Crystal; Space group; Functional; Elastic constant (C11) [GPa]; Elastic constant (C12) [GPa]; Elastic constant (C13) [GPa]; Elastic constant (C22) [GPa]; Elastic constant (C23) [GPa]; Elastic constant (C33) [GPa]
Ca2Mn2Ge2N; C2/m; r2SCAN meta-GGA; 148; 34.7; 33.8; 118; 56.9; 131
Y6Rh2AuTe3; C2/m; r²SCAN+rVV10; 107; 39.1; 53.4; 107; 53.0; 118